First-principles data

DFT-PBEsol run on La₂PtSi₂ (C2/m, monoclinic) finished: magnetic moment per atom = 0.00 Bohr magnetons per atom
DFT-PBE run on Nb₃V₃Sn₂ (R32, rhombohedral) finished: magnetic moment per atom = 0.00 Bohr magnetons per atom
DFT-r2SCAN run on Cs₂CuBr₄ (Pnma, orthorhombic) finished: magnetic moment per atom = 0.00 Bohr magnetons per atom
DFT-r2SCAN run on P₂S₈ (P1, triclinic) finished: magnetic moment per atom = 0.00 Bohr magnetons per atom
DFT-PBEsol run on Lu₂HgF₈ (C2/m, monoclinic) finished: magnetic moment per atom = 0.00 Bohr magnetons per atom
HSEsol run on CsTlCl₃ (Fm3̄m, cubic) finished: magnetic moment per atom = 0.00 Bohr magnetons per atom
DFT-r2SCAN run on Sc2GaAl (Cmcm) (remark: the magnetic order is undecided) finished: magnetic moment per atom = 0.07 Bohr magnetons per atom
r²SCAN0 run on Ba₂MgCl₆ (Fm3̄m, cubic) finished: magnetic moment per atom = 0.00 Bohr magnetons per atom
DFT-r2SCAN run on Zr₄CuP₅ (P3̄m1, trigonal) finished: magnetic moment per atom = 0.00 Bohr magnetons per atom
DFT-PBE run on Y₄Sn₃ (I4̄3d, cubic) finished: magnetic moment per atom = 0.00 Bohr magnetons per atom
DFT-HSE06 run on La2MgZrO6 (P21/c) finished: magnetic moment per atom = 0.00 Bohr magnetons per atom
DFT-PBE run on TiGe2O6 (C2) finished: magnetic moment per atom = 0.00 Bohr magnetons per atom